DFT results

With HSE06, we obtain for a neutral Ir vacancy (site 3 of 3) in La2Ir4Sn3Ge (P-4m2) (30-atom cell) a density of states within about 0.4 eV of the Fermi energy of 0.415 states/eV per atom.

Calculations on Au4In3Sn3 (P3m1) with r2SCAN yield a density of states within about 0.4 eV of the Fermi energy of 0.317 states/eV per atom.